Task: estimate the PBEsol result for La2YCu3O6 in C2/m, monoclinic (+1.5% biaxial strain in the (001) plane).
Answer: mean atomic volume 17.0 Å³ per atom

Q: What does rev-vdW-DF2 give for TaW3S5Se3 in Cm, monoclinic (-1% biaxial strain in the (100) plane)?
A: The mean atomic volume is 18.9 Å³ per atom.